Calculated properties

a Ge dangling bond (backed by three Ge) near the interface of SiO2 on Ge(001) (1.0 Å into the Ge from interface 2, Fermi level at the VBM of Ge, against H2 molecules) was studied in HISS (remark: one site in one model; not checked against measurements), where its formation energy from the H-passivated site (charge +1) equals 1.31 eV, its formation energy from the H-passivated site (charge 0) equals 0.94 eV and its formation energy from the H-passivated site (charge -1) equals 1.14 eV.